BaPbHfZrO6 (F-43m); MS1 (remark: doubtful); hole mass (harmonic mean over directions) 1.602 m_e
SiC (P42/mnm); LDA; hole mass (harmonic mean over directions) 0.576 m_e; vs experiment: SiC (phase not stated): hole mass 1 m_e (mean value)
BiAsSe3 (R3m); vdW-DF-C09 (remark: doubtful: the gap is so narrow that the bands may be inverted); hole mass (harmonic mean over directions) 0.327 m_e
InSb2S4F (C2/m); rev-vdW-DF2; hole mass (harmonic mean over directions) 1.104 m_e
BaSrCa2Zn2N4 (Amm2); HISS; hole mass (harmonic mean over directions) 0.672 m_e; shear modulus (Hill average) 34.17 GPa; Young's modulus (Hill average) 88.97 GPa; highest zone-centre vibration of the computed cell 720.1 cm⁻¹; energy of mixing from SrCaZnN2 and BaCaZnN2 in the I4mm structure 12.74 meV/atom; Poisson's ratio (Hill average) 0.302
MnS2O6F2 (P-3), sheet, 3 layers; HISS; hole mass (harmonic mean over directions) 3.067 m_e; largest spin moment on one atom 4.498 μB
Hf3S5Te (P31m), 2D form, 2-layer slab; mBEEF; hole mass (harmonic mean over directions) 0.286 m_e
BaTlAs (P3m1); optB88-vdW; hole mass (harmonic mean over directions) 0.301 m_e
Ag2InSbSe4 (Aem2); r²SCAN (remark: doubtful); hole mass (harmonic mean over directions) 1.046 m_e
Li2SrPH (Cmcm); HSE; hole mass (harmonic mean over directions) 0.440 m_e
ScSeCl (Pmmn); r2SCAN+D3(BJ) (remark: doubtful); hole mass (harmonic mean over directions) 0.566 m_e
YZnPS (R-3m), 2D form, 2-layer slab; r2SCAN+D3(BJ)-ATM; hole mass (harmonic mean over directions) 0.232 m_e